Simulation summary

Si2GeO6 (C222) was studied in r²SCAN (remark: doubtful: it includes the strain energy of another functional's geometry), where its mixing energy relative to SiO2 and GeO2 in the P6222 structure equals 4.257 meV atom⁻¹.